r2SCAN run on amorphous InGaZnO4 (cooled at 270 K/ps), In atom (with a share of the trapped electrons; neighbours O at 2.08, 2.11 and 2.21 Å; nearest metal Ga at 2.74 Å; 1.24 Å from the defect) at an O vacancy (charge 0; the missing O was bonded to 1 In, 2 Ga and 1 Zn; nearest metals In at 1.2 Å, Ga at 1.7 Å, Ga at 2.3 Å, Zn at 2.6 Å and In at 3.6 Å) (remark: a learned potential made the glass) finished: change in s-orbital occupation in the atomic sphere relative to the same atom in the defect-free structure = 0.14